First-principles data

When an ultrathin sheet of MgGe2I6 (space group C2/m) (2L) is calculated with vdW-DF2, the ionization energy is 5.87 eV.

When RhCo (space group P2/m) is calculated with PET-OMat-S (machine-learned potential), the shear modulus (Hill average) is 97.55 GPa, the Young's modulus (Hill average) is 222.3 GPa, the Poisson's ratio (Hill average) is 0.139, the longitudinal speed of sound in a polycrystal is 4.676 km/s, the transverse speed of sound in a polycrystal is 3.027 km/s and the elastic Debye temperature is 424.7 K.

When BaInBi (space group P3m1) is calculated with HSE06, the calculated band gap is 0.65 eV.

When a neutral vacancy on the Cu sublattice in ZrNi4Cu (space group F-43m) (24-atom supercell, referenced to the pure elements) is calculated with r2SCAN, the formation energy is 1.71 eV.